Q: What does r2SCAN with HSE06 band edges give for the Ta_{i} defect in BN (boron nitride) [F-43m] (under the most favourable growth conditions for the dopant, Δμ_Ta = -0.92 eV relative to the elemental phase) (remark: a lower state may be missing; an unsure finite-size correction; the guest may have taken a host atom's site; not checked against measurements)?
A: The defect formation energy at the valence band maximum (q = +3) is 12.84 eV.

Q: What does r2SCAN+rVV10 give for aniline adsorbed on fluorinated anatase TiO2(001), with 4.7 terminal F per nm² (0.78 intact molecules per nm²) (remark: the real surface's reconstruction is left out)?
A: The Q_Bader(adsorbate), net is 0.21 e and the change in vacuum level on adsorption is -1.00 eV.

Q: What does DFT (LDA) give for bilayer GaS (parallel, AbbA BccB → AbbA CaaC sliding) (anion sites in capitals, lowest plane first, at a biaxial strain of +4%) (remark: not checked against measurements; the LDA lacks long-range dispersion)?
A: The Eb is 9.20 meV/Å^2.

Task: estimate the r2SCAN-D4//ωB97X-D3(BJ) result for the gas-phase ion-pair formation e⁻ + Y(NEtMe)2(OH) → Y(NEtMe)(OH)⁻ + NEtMe⁺ (rearranged) + e⁻ (remark: not checked against measurements).
Answer: 0 K thermochemical threshold energy 8.05 eV

Q: What does transition-state theory with Eckart tunneling on PBE0-D3(BJ)//ωB97X-D3(BJ) give for the gas-phase abstraction Sc(acac)3 + CH3 → Sc(CH3C(O)CHC(CH2)O)(acac)2 + CH4 (acac: acetylacetonate) (remark: not checked against measurements)?
A: The log10(k∞/cm³ molecule⁻¹ s⁻¹) at 100 °C is -15.7, the log10(k∞/cm³ molecule⁻¹ s⁻¹) at 200 °C is -15.3, the log10(k∞/cm³ molecule⁻¹ s⁻¹) at 300 °C is -14.9 and the log10(k∞/cm³ molecule⁻¹ s⁻¹) at 400 °C is -14.6.

Q: What does r2SCAN on HSE06 geometries give for Mn_{Ga}–Be_{i} in wurtzite gallium nitride (charge +2, spin 2, about Cs symmetry, nucleus: Ga with 4 N at 1.92 to 1.95 Å, 3.24 Å from the atom with the most spin, mean of 2 alike)?
A: The Voronoi atomic spin population ρ is 0.014 electrons.

Task: estimate the G0W0@ωB97X-D3(BJ)//ωB97X-D3(BJ) result for gaseous Zn(acac)2 (name: bis(acetylacetonato)zinc).
Answer: EB of occupied level 1 (numbered from the HOMO, degenerate levels grouped) 8.6 eV

Task: estimate the r2SCAN+rVV10 result for the etch step (*Si)2(*SiH)Si(NH2) + HF(g) + H2O(g) → (*Si)2SiF(NH2) + *SiH2 + H2O(g) (HF breaking the Si-Si dimer bond, with H2O as the proton's relay) on Si(100)-(2×1) surface with one NH2 and one H per dimer (all NH2 on the same side of the dimer row) (in-plane cell area of 1.18 nm²).
Answer: change in zero-point energy from the adsorbed reactant to the transition state -0.11 eV

Task: estimate the HISS result for interstitial O near the interface of amorphous HfO2 on amorphous Al2O3 (4.4 Å into the amorphous HfO2 from interface 2, bonded to 1 Hf + 2 O at charge +2, bonded to 3 Hf at charge -2) (remark: one site in one model; shallow levels aren't counted).
Answer: lowest-formation-energy charge state with the Fermi level at the valence band edge of amorphous HfO2 2 e and equilibrium charge state at EF = EC in a-HfO2 -2 e

Task: estimate the HSE06 on r2SCAN geometries result for an O atom (bonded to 1 In and 2 Ga; 3.29 Å from the defect) at an O vacancy (charge +2; the missing O was bonded to 1 In and 2 Ga; nearest metals Ga at 2.1 Å, Ga at 2.3 Å, In at 2.4 Å, Ga at 3.1 Å and Ga at 3.2 Å) in amorphous In-Ga oxide (In:Ga = 1:5) (remark: such values missed their lab check; a learned potential made the glass; includes a lasting rearrangement of the glass).
Answer: ¹⁷O C_Q 5.39 MHz

Q: What does rev-vdW-DF2 give for SiHI2 adsorbed on the Co/Si-terminated (100) surface of CoSi precovered with Co at 20.5 nm⁻² (A = 1.17 nm²) (remark: this method missed its lab check on clean surfaces; an adsorbed state may be short-lived)?
A: The formation energy relative to HI(g), SiH4(g) and H2(g) is -3.89 eV and the shift in adsorption energy vs. the clean surface (positive if weaker) is -0.04 eV.

Task: estimate the HSE06+D3(BJ)//r2SCAN+rVV10 result for a 4-atom Ni cluster on bare wurtzite ZnO(10-10) (lowest form found, unreacted with the surface) (remark: the same calculation in r2SCAN+rVV10 missed its lab check; the intact adatom is only metastable; the flat form isn't level).
Answer: −E_form per atom of the adsorbed cluster, relative to isolated adatoms (positive = stable) 0.54 eV